First-principles data

Compound  Case  Theory  Remark  Electric quadrupole interaction constant C_Q(⁶⁷Zn) [MHz]  EFG tensor asymmetry
low-density a-InGaZnO4 (ρ = 4.75 g/cm³)  Zn atom (bonded to 4 O at 1.89 to 2.05 Å), quenched structure 1, no defects  r²SCAN  such values missed their lab check; a learned potential made the glass  24.0  0.52